Computed values

Crystal & Space group & Functional & Remark & Result \\
\hline
ordered Mg$_{0.25}$Hg$_{0.75}$Se$_{0.25}$Te$_{0.75}$ & P3m1, #156 & GGA-PBEsol & without LO-TO splitting & highest Γ-point phonon frequency 252 cm^-1 \\
ordered HfIrCoGa$_{0.5}$Al$_{0.5}$ & P$\bar{4}$m2, #115 & GGA-PBEsol & - & DOS within ~0.2 eV of E$_{F}$ 0.383 states/eV per atom; spin polarisation in the vicinity of the Fermi level 48.93 %; maximum site-projected spin moment 0.903 Bohr magnetons; MCA energy (positive for easy-axis anisotropy) -0.021 meV per atom; magneto-crystalline anisotropy energy (MAE) per volume (positive values favour an easy axis) -0.231 MJ/m³; orbital part of the moment on the most strongly magnetic element 0.021 Bohr magnetons \\